First-principles data

formula & space group & method & lightness (L*) & CIELAB a* & color parameter b* & chroma C* \\
\hline
tetragonal Sr$_2$Pt$_3$AgIn$_4$ & P$\bar{4}$m2, #115 & DFT (r2SCAN) & 84 & -5 & 9 & 10 \\
tetragonal Cu$_4$Zn$_5$ & I4/mmm, #139 & DFT (r2SCAN) & 85 & 1 & 2 & 3 \\